DFT results

Calculations on Cd2PdRhLi4 [P-4m2] with r2SCAN meta-GGA yield an imaginary part of the dielectric constant due to interband transitions at 3 eV of 7.0 and an imaginary part of the dielectric constant due to interband transitions at 5 eV of 2.3.
Calculations on HfFeSr2O6 [P4/mmm] with r2SCAN+U yield an imaginary part of the dielectric constant due to interband transitions at 0.5 eV of 2.8, an imaginary part of the dielectric constant due to interband transitions at 0.75 eV of 3.3, an imaginary part of the dielectric constant due to interband transitions at 1 eV of 2.2, an imaginary part of the dielectric constant due to interband transitions at 1.25 eV of 0.97, an imaginary part of the dielectric constant due to interband transitions at 1.5 eV of 1.2 and an imaginary part of the dielectric constant due to interband transitions at 2 eV of 1.7.